Simulation summary

the reaction Ni(NO)* → Ni* + NO* on Ni/Si-terminated NiSi(111) by r²SCAN+rVV10//rev-vdW-DF2 (remark: this method puts whole depositions too far uphill) => reaction energy at infinite separation of the adsorbed species -0.89 eV
amorphous indium gallium zinc oxide with an atomic ratio of In:Ga:Zn = 3:2:1, O atom (bonded to 4 In; 3.96 Å from the defect) at an O vacancy holding one H (charge -1; as H on metal; the missing O was bonded to 2 In, 1 Ga and 1 Zn; nearest metals Ga at 2.1 Å, In at 2.1 Å, Zn at 2.4 Å, In at 2.5 Å and In at 3.6 Å) by HSE06 on r²SCAN geometries (remark: such values missed their lab check; a learned potential made the glass; metals trap two of the electrons, and in HSE06 such forms are almost never as stable as charge +1; includes a lasting rearrangement of the glass) => nuclear quadrupole coupling constant C_Q of ¹⁷O -2.28 MHz
single Cr atom on freestanding 1H-MoTe2 monolayer with an Te divacancy formed by removing the top and bottom Te atoms of one column by HSE06+rVV10 on r²SCAN+rVV10 geometries (remark: the same calculation in r2SCAN+rVV10 missed its lab check) => binding energy at the global-minimum site with respect to the free atom, positive if bound 2.66 eV, transition-state energy relative to the isolated atom, for passage through the sheet -1.54 eV, energy relative to an adatom on the pristine sheet at its deepest site -1.55 eV, transition-state energy for passing through the sheet, relative to an adatom on the pristine sheet -0.43 eV
gaseous NiCl2(SMe2), name: dichloro(dimethyl sulfide)nickel by PBE0-D3(BJ)//ωB97X-D3(BJ) (remark: not checked against measurements; a ground state's spin is unsure) => adiabatic IP 9.05 eV
an extra In atom in amorphous SiO2 of low density, mean over cells' lowest sites by r²SCAN (remark: not checked against measurements; the glass is a bond-switching model) => ε(+/0) − Ev 4.84 eV
isolated slab with 12 metal-atom layers built from bulk ferroelectric Pca21 Hf0.5Zr0.5O2 in the (001) orientation, spontaneous polarization along c, Hf/Zr/Hf/Zr plane sequence, 2 H2O/26 Å² adsorbed on each face, 1 H⁺/26 Å² shifted from the + face to the − face by r²SCAN+rVV10 (remark: not checked against measurements) => effective coordination number in cation layer 1, counted from the positively polarized surface 6.7, effective coordination number in cation layer 2, counted from the positively polarized surface 6.8, effective coordination number in cation layer 3, counted from the positively polarized surface 6.8, effective coordination number in cation layer 4, counted from the positively polarized surface 6.8, effective coordination number in cation layer 5, counted from the positively polarized surface 6.8, effective coordination number in cation layer 6, counted from the positively polarized surface 6.8
Zn_Al defect 5.5 Å beneath the Al-terminated (110) surface of γ-TiAl, indices given with respect to the four-atom unit cell by BEEF-vdW on rescaled rev-vdW-DF2 geometries (remark: the same calculation in rev-vdW-DF2 missed its lab check on pure metals) => formation energy of substitutional Zn on the Al site (referenced to the elemental solids) 0.47 eV
V_O–F complex near the a-HfO2/a-InGaZn4O7 interface, a-HfO2 side of interface 1, d = 1.0 Å by HISS (remark: one site in one model; the defect moves or rebonds away from this site; a lower structure may be missing; not checked against measurements) => binding energy with respect to atomic F (positive = exothermic binding) at EF = EV of amorphous InGaZn4O7 1.26 eV, dissociation energy for release of a free F atom, EF at midgap of a-InGaZn4O7 2.96 eV, dissociation energy for release of a free F atom, EF = E_CBM of a-InGaZn4O7 4.66 eV